Calculated properties

crystal & system & functional & remark & log10 of the reverse rate constant in s⁻¹ at 250 °C \\
\hline
amorphous HfO2 with 6.7 OH per nm² & reaction Hf(NEtMe)4 → HfC12H32N4(H)* (in which the surface's O-H bond parts, with what it took from the surface in brackets; Hf(NEtMe)4 = tetrakis(ethylmethylamido)hafnium) at a full inhibitor layer of aniline (bound by aniline + OH* → C6H6N* + H2O; 4.2 per nm²), less one molecule per cell,, 1.19 nm² cell, gas at 10 Pa & transition-state theory on r²SCAN+rVV10 & not checked against measurements; one patch of a glass that a learned potential made; with estimated vibrations & 9.6 \\